DFT results

Compound  Symmetry  Method  Result
lanthanum bismuth selenide (LaBiSe3)  P21/m  r2SCAN+rVV10  nearest neighbours (Bi–Se) 2.86 Å; nearest neighbours (La–Se) 2.98 Å
intermetallic CaY2Ag6  P6/mmm  r2SCAN  nearest neighbours (Ag–Ag) 2.70 Å; nearest neighbours (Y–Ag) 3.23 Å; nearest neighbours (Ca–Ag) 3.24 Å
sodium copper carbide (NaCuC2)  P4/mmm  r2SCAN  nearest neighbours (C–C) 1.24 Å; nearest neighbours (Cu–C) 1.83 Å; nearest neighbours (Na–C) 2.71 Å
potassium manganese tin oxide (KMnSn3O8)  Cm  r2SCAN+U  nearest neighbours (Mn–O) 1.90 Å; nearest neighbours (Sn–O) 1.96 Å; nearest neighbours (K–O) 2.86 Å
Cs2PaSe3  C2/m  r2SCAN+rVV10  nearest neighbours (Pa–Se) 2.90 Å; nearest neighbours (Cs–Se) 3.38 Å
double perovskite Sr2MnTeO6  P21/c  r2SCAN+U  nearest neighbours (Te–O) 1.93 Å; nearest neighbours (Mn–O) 2.14 Å; nearest neighbours (Sr–O) 2.54 Å
scandium manganese silicide (ScMn2Si2)  Pbcm  r2SCAN  nearest neighbours (Mn–Si) 2.33 Å; nearest neighbours (Sc–Si) 2.74 Å
actinium thallium oxide (AcTl2O)  P4/nmm  r2SCAN+rVV10  nearest neighbours (Ac–O) 2.46 Å; nearest neighbours (Tl–Tl) 3.12 Å
iridium aluminum boride (Ir4Al8B)  I41/acd  r2SCAN  nearest neighbours (Ir–B) 2.16 Å; nearest neighbours (Ir–Al) 2.57 Å
zirconium manganese iron silicide (ZrMnFeSi2)  I-4m2  r2SCAN  nearest neighbours (Si–Si) 2.31 Å; nearest neighbours (Fe–Si) 2.37 Å; nearest neighbours (Mn–Si) 2.37 Å; nearest neighbours (Zr–Si) 2.86 Å
thallium nickel iridium oxide (TlNi2IrO6)  R3  r2SCAN+U  nearest neighbours (Ir–O) 1.96 Å; nearest neighbours (Ni–O) 2.01 Å; nearest neighbours (Tl–O) 2.18 Å
chromium zirconium tin oxide (CrZrSnO6)  P42nm  r2SCAN+U  nearest neighbours (Cr–O) 1.90 Å; nearest neighbours (Sn–O) 2.04 Å; nearest neighbours (Zr–O) 2.07 Å
C19H15N2P  P-1  r2SCAN+rVV10  nearest neighbours (H–N) 1.02 Å; nearest neighbours (C–H) 1.08 Å; nearest neighbours (C–N) 1.16 Å; nearest neighbours (C–C) 1.38 Å; nearest neighbours (P–N) 1.72 Å
intermetallic YScIr  C2/m  r2SCAN  nearest neighbours (Sc–Ir) 2.69 Å; nearest neighbours (Y–Ir) 2.89 Å
HgTcO4Cl  C2/m  r2SCAN+rVV10  nearest neighbours (Tc–O) 1.70 Å; nearest neighbours (Hg–O) 2.10 Å; nearest neighbours (Hg–Cl) 2.32 Å
intermetallic NbVGa2  P4/mmm  r2SCAN  nearest neighbours (Ga–Ga) 2.74 Å; nearest neighbours (Nb–V) 2.74 Å